CsScMo2O8 [P-3m1], +1% uniaxial strain along [1-100]
functional: DFT (r2SCAN)
energy relative to the unstrained cell: 0.416 meV/atom
uniaxial stress, positive in tension: 0.678 GPa

GaN (gallium(III) nitride), under biaxial strain of +2.4% in the (11-20) plane
functional: DFT-PBEsol
energy relative to the unstrained cell: 15.28 meV/atom
mean in-plane stress, positive in tension: 8.931 GPa

CdSnSbBi [No. 25], under biaxial strain of -1% in the (100) plane
functional: rev-vdW-DF2
remark: doubtful
energy relative to the unstrained cell: 0.763 meV/atom

HfSnO4 [No. 65], under uniaxial strain of -0.5% in the [001] direction
functional: DFT-PBE
energy relative to the unstrained cell: 0.356 meV/atom
uniaxial stress, positive in tension: -1.682 GPa

Cr3P [No. 121], under biaxial strain of -3% in the (110) plane
functional: PET-OMat-S (machine-learned potential)
energy relative to the unstrained cell: 29.63 meV/atom
mean in-plane stress, positive in tension: -14.74 GPa

VSnS2Se2, nanosheet, uniaxial ΔL/L0 = +0.75% along the in-plane direction orthogonal to a shortest lattice vector
functional: MACE-MPA-0 (machine-learned potential)
energy relative to the unstrained cell: 0.331 meV/atom
uniaxial stress, positive in tension: 0.361 N/m

HfZrO4 [Pmmn], +3% uniaxial strain along [010], other dimensions held
functional: PET-OMAD-S (machine-learned potential)
energy relative to the unstrained cell: 10.85 meV/atom
uniaxial stress, positive in tension: 10.33 GPa

HfVO4 [No. 7], under biaxial strain of +1.5% in the (010) plane
functional: SevenNet-0 (machine-learned potential)
energy relative to the unstrained cell: 3.428 meV/atom
mean in-plane stress, positive in tension: 3.328 GPa

Sc2VN3 [P-3m1], +3.6% uniaxial strain along [11-20]
functional: PET-OMAD-S (machine-learned potential)
energy relative to the unstrained cell: 15.23 meV/atom
uniaxial stress, positive in tension: 13.35 GPa

PtNi7Si8 [Cm], +1.5% uniaxial strain along [010]
functional: GFN1-xTB (tight binding)
remark: doubtful: it relaxed to a cell whose proportions differ from the given one's by over 8%
energy relative to the unstrained cell: 0.660 meV/atom
uniaxial stress, positive in tension: 0.556 GPa

In4GaAlN6 [Cm], +2% uniaxial strain along [001]
functional: GFN1-xTB (tight binding)
energy relative to the unstrained cell: 1.484 meV/atom
uniaxial stress, positive in tension: 1.529 GPa

PtNiGe2 [No. 26], (001) in-plane biaxial strain of +3.6%, no out-of-plane cell relaxation
functional: DFT-PBEsol
remark: doubtful
energy relative to the unstrained cell: 34.45 meV/atom